{"compound": "amorphous InGaZnO4 (cooled at 3 K/ps)", "system": "O atom (bonded to 1 In and 3 Ga at 1.85 to 2.19 Å), defect-free, quenched sample 7", "method": "HSE06 on r2SCAN geometries", "remark": "such values missed their lab check; a learned potential made the glass", "¹⁷O C_Q [MHz]": -2.97}